Calculated properties

ZrAuIn (P-62m), (10-10) surface, 6.2 Å film | DFT (PBEsol) | density of electronic states g(E) within roughly 0.2 eV on either side of the Fermi level: 1.040 states/eV per atom
A-site-ordered perovskite YCr4Cu3O12, V_Cr× center, 40 atoms per supercell | hybrid DFT (HSE06) (remark: doubtful) | total spin moment ms of the cell: 6 μB | highest spin magnetic moment among all atomic sites: 2.722 μB
ordered Ga2AlP0.5Sb0.5Bi2 (P1, no. 1) | DFT (r2SCAN) | density ρ: 6.252 g cm⁻³ | ⟨dNN⟩: 2.574 Å | lattice parameter a: 7.524 Å | b-axis lattice constant: 7.525 Å | length of lattice vector c: 8.360 Å | average distance d_avg from Sb to the 4 nearest atoms: 2.662 Å
TiNiP (Pnma, no. 62), (001) surface, 6.9 Å slab | DFT (r2SCAN) | net spin moment: 0.24 μ_B/atom
iron diantimonide (Pnnm, no. 58), (010) surface, 16.1 Å slab | DFT (PBEsol) | workfunction: 4.69 eV
ZrNb3C4 (R-3m), neutral Zr-on-Nb antisite (site 1 of 2), 32-atom cell | MS2 | density of electronic states g(E) within roughly 0.4 eV on either side of the Fermi level: 0.316 states/eV per atom
La2FeAlO6 (C2/m, no. 12) | AM05 | computed widest band gap in the vicinity of the Fermi level: 1.023 eV | computed E_gap (HOMO-LUMO): 0.361 eV
HfPt3Pd4 (Immm, no. 71), (010) surface, 9.9 Å slab | TM | density of electronic states g(E) within roughly 0.2 eV on either side of the Fermi level: 0.835 states/eV per atom
B2PAs (I-42d, no. 122), (110) surface, 6.6 Å slab | hybrid DFT (HSE06) | computed min. direct gap: 1.810 eV
Sr2CaMgCl8 (Immm, no. 71) | SevenNet-0 (machine-learned potential) | ΔEf: -2.36 eV atom⁻¹
Ti4O5 (I4/m, no. 87), C_O center (5-fold site), 1 out of 20 | DFT (PBEsol) | density of electronic states g(E) within roughly 0.4 eV on either side of the Fermi level: 0.400 states/eV per atom
ordered InP0.5As0.5 (P-6m2, no. 187), (11-20) surface, 3.9 Å slab | hybrid DFT (HSE06) (remark: doubtful: it includes the strain energy of another functional's geometry) | surface energy γ: 0.24 J/m2
La2FeIr4Ge3 (P-4m2, no. 115) | DFT (r2SCAN) (remark: not the ground state) | lattice parameter a: 4.231 Å | length of lattice vector c: 10.33 Å
In2S2Te (I41md, no. 109), O_S center, 1 out of 12 | hybrid DFT (HSE06) | computed widest band gap in the vicinity of the Fermi level: 2.345 eV | computed E_gap (HOMO-LUMO): 2.345 eV
TaNb2C3 (C2/m, no. 12), O_C center (site 1 of 2), 1 out of 18 | DFT (r2SCAN) | density of electronic states g(E) within roughly 0.4 eV on either side of the Fermi level: 0.327 states/eV per atom
ordered ZrW0.5Mo0.5S4 (Pmm2, no. 25), F_i× center, 24 atoms per supercell | OFR2 (remark: doubtful: the cell, or its vacuum, may be too small for this result) | density of electronic states g(E) within roughly 0.4 eV on either side of the Fermi level: 0.532 states/eV per atom
YbAgO2 (R-3m) | WC | density of electronic states g(E) within roughly 0.4 eV on either side of the Fermi level: 2.822 states/eV per atom
niobium monosulfide (P-3m1, no. 164), Mo_Nb center, 1 out of 18 | r2SCAN+SOC | substitutional energy: 1.36 eV
Al6AsP5 (R3) | MS2 | me*: 0.33 m_0
MgNbOsGa (F-43m, no. 216) | DFT (LDA) (remark: doubtful: it includes the strain energy of another functional's geometry) | ΔEf: -0.19 eV atom⁻¹
YGaN2 (P3121, no. 152) | DFT (PBEsol) | me*: 0.45 m_0
MoSi7C8 (I-4m2), Ga substituting for Si (site 2 of 2), 1 in 14 | rev-vdW-DF2 | density of electronic states g(E) within roughly 0.4 eV on either side of the Fermi level: 0.164 states/eV per atom | electron spin polarization in an energy window around EF: 14.93 % | total spin moment ms of the cell: 2.773 μB | highest spin magnetic moment among all atomic sites: 1.054 μB
ordered Hf1.5Zr0.5NbN3 (P-6m2, no. 187), V_Hf× center (site 2 of 2), 48 atoms per supercell | DFT (r2SCAN) | density of electronic states g(E) within roughly 0.4 eV on either side of the Fermi level: 0.332 states/eV per atom
fluorite protactinium dioxide, (110) surface, 9.5 Å slab | r2SCAN+SOC | workfunction: 2.15 eV
MgIrP (P21/c, no. 14) | DFT (LDA) (remark: doubtful: it includes the strain energy of another functional's geometry) | ΔEf: -0.64 eV atom⁻¹
Y3RuO7 (C2221, no. 20), Lu_Y center (6-fold site), 1 out of 12 | BEEF-vdW (remark: not the ground state) | total spin moment ms of the cell: 12 μB | highest spin magnetic moment among all atomic sites: 2.010 μB
ordered Zr0.5Ti0.5V2N (Imma, no. 74) | PET-OMat-S (machine-learned potential) | Voigt–Reuss–Hill shear modulus: 74.79 GPa | E_VRH: 198.6 GPa | highest Γ-point phonon frequency of the simulation cell: 585.8 cm^-1 | E_mix (ref. TiV2N and ZrV2N, both P4/nmm): 26.16 meV/atom | isotropic Poisson ratio (VRH): 0.328 | speed of sound (longitudinal, polycrystalline): 6.896 km s⁻¹
ordered W0.5Mo0.5S1.5Se0.5 (Pmn21, no. 31), sheet, 2-layer slab | r2SCAN+D3(BJ) | me*: 0.40 m_0
Ta2CN (P-6m2, no. 187), S_C center, 1 out of 8 | MS-B86bl | density of electronic states g(E) within roughly 0.4 eV on either side of the Fermi level: 0.432 states/eV per atom
1T'-tantalum ditelluride | HISS | density of electronic states g(E) within roughly 0.4 eV on either side of the Fermi level: 0.290 states/eV per atom
SrPdAuAs2, (100) film, around 9 Å in thickness, indices relative to the ordered structure's axes, outermost Au exchanged for Cd | DFT (r2SCAN) | density of electronic states g(E) within roughly 0.2 eV on either side of the Fermi level: 0.368 states/eV per atom
HfPt2S3Se3 (P3m1, no. 156), P_S center (site 1 of 3), 1 out of 12 | DFT (LDA) (remark: doubtful: it includes the strain energy of another functional's geometry) | substitutional energy: 0.59 eV